Task: estimate the r2SCAN + T-matrix result for the B(As) defect in zinc-blende AlAs (#216) (charge q = 0, 2S = 2) (remark: not checked against measurements; leaves out scattering by the defect's spin or reorientation; rough, as its electronic state depends on the k-points; sensitive to a small gap between the defect's levels).
Answer: frequency of the lowest phonon-scattering resonance, sharp or broad, determined from scattering phase shifts 1.0 THz

Q: What does rev-vdW-DF2 give for an individual In atom on an uncovered GaAs(110) substrate (unreacted adsorbed state) (remark: the same calculation in r2SCAN+rVV10 missed its lab check)?
A: The E_bind vs. free atom (> 0 if bound) is 1.91 eV.

Q: What does DD-PBE0 on HSE06 geometries give for a nearest-neighbor F(O)–Si(Hf) pair in orthorhombic HfO2 (#29) (charge 0, spin 1/2, on the O site with 3 Hf at a mean 2.10 Å, about C1 symmetry, nucleus: O with 1 Si at 1.70 Å and 2 Hf at 2.10 to 2.23 Å, 1.7 Å from the atom with the most spin) (remark: this charge is never the stable one; the electron may be partly the host's own)?
A: The isotropic ¹⁷O HFCC is -40.9 MHz, the ¹⁷O dipolar hyperfine coupling T (A∥ = a_iso + 2T) is -6.24 MHz, the oxygen-17 quadrupole coupling constant (QCC) is -3.20 MHz and the Voronoi spin population of the atom is 0.040 electrons.

Q: What does PBEsol ΔSCF on r2SCAN+rVV10 geometries give for a surface Al atom (bonded to 3 N, and to N of the adsorbate; 0.1 Å above the adsorbate-free surface's top heavy atom; one of 2 alike) beside intact adsorbed Hf(NMe2)4 on pristine AlN(10-10) (surface coverage 0.59 nm⁻²) (remark: its lab check passed, but had no case like this; partly dissociated, with a bond stretched by over 18%; its calibration, in a metal, may not carry over)?
A: The BE(Al 2p3/2) relative to E_vac of the surface prior to adsorption (single-line experimental calibration) is 77.35 eV.

Task: estimate the HSE06 ΔSCF result for an O atom (bonded to 1 H at 0.96 Å, 2 Hf at 2.21 to 2.37 Å and 1 Zr at 2.29 Å; bonded to the added H; 4.5 Å into the orthorhombic Hf0.5Zr0.5O2 from the interface) at interstitial H (charge +1; 3.9 Å into the orthorhombic Hf0.5Zr0.5O2 from the interface) in a stack of Hf0.5Zr0.5O2 (orthorhombic, (100) orientation) on SiO2 (amorphous) (remark: atoms' shifts narrowly missed their lab check; one small model of the interface; the alloy is an ordered stand-in).
Answer: ΔE_B(O 1s) relative to the mean defect-free o-Hf0.5Zr0.5O2 line 2.36 eV

Q: What does transition-state theory on r2SCAN+rVV10 give for C/Os(0001) (single adatom) (remark: this method missed its lab check on barriers)?
A: The hopping rate per path in the easiest direction at 25 °C is 0.0061 s⁻¹, the hopping rate per path in the easiest direction at 100 °C is 7.2 s⁻¹, the hopping rate per path in the easiest direction at 250 °C is 23000 s⁻¹ and the hopping rate per path in the easiest direction at 400 °C is 2e+06 s⁻¹.

Q: What does DFT-HSE06 give for Rh on Si's site in 3C-SiC (F-43m) (3C polytype, charge -1, spin 1, about Cs symmetry, nucleus: C with 4 Si at 1.88 to 1.90 Å, 4.76 Å from the atom with the most spin, mean of 4 alike, the lower in isotropic coupling's size of 2 such) (remark: the ground state is unsure)?
A: The A_iso(¹³C) is 5.93 MHz, the dipolar ¹³C hyperfine coupling constant T (A∥ = a_iso + 2T) is 0.37 MHz, the Voronoi spin population of the atom is 0.007 electrons, the s-orbital spin population in the atom's PAW sphere is 0.002 electrons and the l = 1 component of the spin population in the atom's PAW sphere is 0.003 electrons.

Q: What does LAK ΔSCF on r2SCAN geometries give for a Ga atom (with a share of the trapped electrons; neighbours O at 1.85, 1.87 and 1.90 Å; nearest metal In at 2.79 Å; 1.66 Å from the defect) at an O vacancy with one H 3.7 Å away (charge -1; as H on metal; the missing O was bonded to 4 In; the metals nearest to the vacant site are Ga at 1.7 Å, In at 1.7 Å, In at 1.8 Å, In at 3.2 Å and Zn at 3.6 Å) in amorphous In-Ga-Zn oxide (In:Ga:Zn = 4:1:1) (remark: not checked against measurements; a learned potential made the glass; it may ionize in a larger cell; metals trap two of the electrons, and in HSE06 such forms are almost never as stable as charge +1; without the cell's charged background, about 0.2 eV higher per unit of positive charge)?
A: The Ga 2p BE shift vs. mean Ga BE of the defect-free film is -0.69 eV.

Task: estimate the r2SCAN+rVV10 with HSE06 band edges result for the Au(i) defect in sphalerite-type CdTe (best-case growth conditions for incorporation, μ_Au = 0 eV with the elemental standard state as zero) (remark: a lower state may be missing; not checked against measurements).
Answer: E_f(q = +1, E_F = E_VBM) 0.29 eV, E_f(q = -1, E_F = E_VBM) 3.54 eV and defect formation energy with E_F halfway between the VBM and CBM 1.08 eV

Task: estimate the r2SCAN+rVV10 result for Zr(NEtMe)4 adsorbed on a free monolayer of MoS2, with one top S in 16 missing (associative (non-dissociative) adsorption at 0.72 nm⁻²) (remark: the gap nearly closes, so it's sensitive to the cell and method).
Answer: deformation energy of the surface 0.00 eV, distortion energy of the adsorbate, E_dist,ads 0.19 eV, adsorbate-surface interaction energy E_int at the adsorbed geometry -1.13 eV and nonlocal dispersion contribution to the adsorption energy -0.85 eV

Task: estimate the DD-PBE0 on HSE06 geometries result for Ca on Zr's site next to Ti on Zr's site in monoclinic ZrO2 (P21/c) (charge -1, spin 1/2, about C1 symmetry, nucleus: Zr with 7 O at 1.99 to 2.35 Å, 2.19 Å from the atom with the most spin) (remark: this charge is never the stable one; the isotropic part is numerically unsure by about 3 MHz; the isotropic part lacks core polarization).
Answer: isotropic hyperfine parameter a for zirconium-91 12.2 MHz

Task: estimate the DFT-r2SCAN result for the (111) surface plane of cubic Cu3Pt (#221) (L1₂ structure, 17.0-Å-thick slab relaxed in the 1×1 cell, cleavage between layers separated by 2.13 Å, mixed Cu/Pt outer layers on both sides, the Pt atom lying 2.11 Å below the outermost atom).
Answer: vertical shift from the bulk lattice site (positive towards the vacuum) 0.00 Å, magnitude of the lateral shift from the unrelaxed bulk position 0.00 Å, Bader effective charge Q -0.64 e and minimum Pt-Cu distance 2.603 Å